Simulation summary

V2WMoS8 in P3m1, neutral S vacancy (site 6 of 8), 36-atom cell, from the pure elements
functional: HSE06+D3(BJ)
remark: doubtful: it includes the strain energy of another functional's geometry
formation energy: 4.01 eV

Ag7AuSn in Imm2
functional: SCAN
remark: doubtful: it includes the strain energy of another functional's geometry
Au8Sn–Ag8Sn mixing energy (I4/mmm endmembers as reference): -28.04 meV atom⁻¹

Zn2Co2Cr in No. 139, neutral antisite Co on the Cr sublattice, simulation box of 25 atoms
functional: TM
N(E) within ~0.4 eV of EF: 0.794 states/eV per atom

Ni2PdPt, (11-20)-cut slab, ≈8 Å thick, Pd → Fe substitution at the outermost Pd sites
functional: GGA-PBEsol
N(E) within ~0.2 eV of EF: 1.362 states/eV per atom
spin polarization near the Fermi level: -67.18 %
maximum local spin moment: 3.229 μB